Simulation summary

SrCa3Cr4O8 (P4/mmm) by r²SCAN+U => calculated SOC-corrected band gap 1.07 eV